Calculated properties

[r²SCAN] BaSrCuGe [R3m], (11-20) surface, 10.8 Å film: DOS near EF (about ±0.2 eV) = 0.555 states/eV per atom
[LDA] cubic MgRuIrGe [F4̄3m], (110) slab, 6.4 Å slab: DOS near EF (about ±0.2 eV) = 0.882 states/eV per atom
[r²SCAN] tetragonal TaCoCuAl [P4mm], (110) slab, 6.0 Å slab: DOS near EF (about ±0.2 eV) = 0.684 states/eV per atom
[r2SCAN+SOC] monoclinic Au₄Ag₃In₂ [C2/m]: DOS near EF (about ±0.2 eV) = 0.289 states/eV per atom
[LDA] tetragonal TiNb₃C₂N₂ [I4/mmm]: DOS near EF (about ±0.2 eV) = 0.407 states/eV per atom
[r²SCAN] CaPdCuGa2 [I-4m2], (100) surface, 6.4 Å film (remark: doubtful): DOS near EF (about ±0.2 eV) = 0.470 states/eV per atom
[HSE] tetragonal MnPt₂Al [P4/mmm] (remark: not the ground state): DOS near EF (about ±0.2 eV) = 0.199 states/eV per atom, spin polarisation near the Fermi level = 3.84 %, max. atomic spin moment ms = 4.342 μ_B
[HSE] rhombohedral MoPd₂ [R3̄m], (0001) slab, 6.7 Å slab: DOS near EF (about ±0.2 eV) = 0.800 states/eV per atom